## Fm-3m NiSi2(111) on Pnma BaSi2O5(100)
r2SCAN+rVV10 with HSE06 band edges results
remark: this method failed a lab check: a barrier's change between two metals on one substrate
Schottky barrier Φ$_{n}$: 4.84 eV
Schottky barrier Φ$_{p}$: 1.84 eV

## interface between indium triphosphide and 4H-SiC(000$\bar{1}$)
r2SCAN with HSE06 band edges results
remark: this method failed its lab check
Schottky barrier Φ$_{n}$: 1.21 eV
Schottky barrier Φ$_{p}$: 1.93 eV

## interface between a-Sr$_{0.7}$Tb$_{0.3}$O$_{1.15}$ and 4H-SiC
r2SCAN with hybrid band edges results
remark: a learned potential made the glass; this method failed a lab check: barrier for electrons; 4f levels left out
CBO (Sr$_{0.7}$Tb$_{0.3}$O$_{1.15}$ relative to 4H-SiC): -0.377 eV

## interface between NiGa and AlGaAs$_{2}$(001)
r2SCAN with HSE06 band edges results
remark: this method failed a lab check: a barrier's change between two contacts on one III–V crystal; this method failed a lab check: a barrier's change between two nitrides or other such compounds on Si or Ge
Schottky barrier Φ$_{n}$: 1.03 eV
Schottky barrier Φ$_{p}$: 0.71 eV

## LaRu$_{2}$(111) (Fd$\bar{3}$m) contact to molybdenum disulfide (0001) (P6$_{3}$/mmc)
r2SCAN+rVV10 with HSE06 band edges results
remark: this method failed a lab check: a barrier's change between two metals on one substrate
Schottky barrier Φ$_{n}$: 0.41 eV
Schottky barrier Φ$_{p}$: 1.04 eV

## interface between ditantalum silicide and diamond(001)
r2SCAN with HSE06 band edges results
remark: this method failed its lab check
Schottky barrier Φ$_{n}$: 3.95 eV
Schottky barrier Φ$_{p}$: 1.35 eV

## diplatinum silicide (100) (I4/mmm) contact to rubidium calcium fluoride (100) (Pm$\bar{3}$m)
r2SCAN+rVV10 with HSE06 band edges results
remark: this method failed a lab check: a barrier's change between two metals on one substrate
Schottky barrier Φ$_{n}$: 4.26 eV
Schottky barrier Φ$_{p}$: 4.46 eV

## Fm-3m LaMg3(110) on I-43m Li3NbO4(110)
r2SCAN+rVV10 with HSE06 band edges results
remark: this method failed a lab check: a barrier's change between two metals on one substrate
Schottky barrier Φ$_{n}$: 0.63 eV
Schottky barrier Φ$_{p}$: 4.85 eV

## interface between a-B$_{0.8}$Si$_{0.2}$O$_{1.6}$ and Si$_{3}$Ge
r2SCAN with hybrid band edges results
remark: a learned potential made the glass; this method failed its lab check
CBO (B$_{0.8}$Si$_{0.2}$O$_{1.6}$ relative to Si$_{3}$Ge): 4.033 eV
VBO (hole barrier): 5.435 eV

## interface between TiIr$_{3}$ and InGaAs$_{2}$(001)
r2SCAN with HSE06 band edges results
remark: this method failed its lab check
Schottky barrier Φ$_{n}$: -0.20 eV
Schottky barrier Φ$_{p}$: 0.72 eV

## Pbcn FeAl3Si2(001) on I-4 ZnAl2Te4(100)
r2SCAN+rVV10 with HSE06 band edges results
remark: this method failed a lab check: a barrier's change between two metals on one substrate
Schottky barrier Φ$_{n}$: 1.52 eV
Schottky barrier Φ$_{p}$: 0.68 eV

## Fm-3m NdS(100) on P-3m1 SrZn2As2(10-11)
r2SCAN+rVV10 with HSE06 band edges results
remark: this method failed a lab check: a barrier's change between two metals on one substrate; 4f levels left out
Schottky barrier Φ$_{n}$: 0.23 eV
Schottky barrier Φ$_{p}$: 0.86 eV

## interface between niobium nitride and diamond(110)
r2SCAN with HSE06 band edges results
remark: this method failed its lab check
Schottky barrier Φ$_{n}$: 4.03 eV
Schottky barrier Φ$_{p}$: 1.26 eV

## P63/mmc PtSb(10-10) on Pna21 CdP2(100)
r2SCAN+rVV10 with HSE06 band edges results
remark: this method failed a lab check: a barrier's change between two metals on one substrate
Schottky barrier Φ$_{n}$: 1.10 eV
Schottky barrier Φ$_{p}$: 1.02 eV

## PdAs2 on β-Ga2O3(100)
r2SCAN with HSE06 band edges results
remark: this method failed its lab check
Schottky barrier Φ$_{n}$: 1.06 eV
Schottky barrier Φ$_{p}$: 3.12 eV

## BaNb$_{7}$O$_{9}$(001) (P4/mmm) contact to iridium triphosphide (100) (Im$\bar{3}$)
r2SCAN+rVV10 with HSE06 band edges results
remark: this method failed a lab check: a barrier's change between two metals on one substrate
Schottky barrier Φ$_{n}$: 1.12 eV
Schottky barrier Φ$_{p}$: -0.43 eV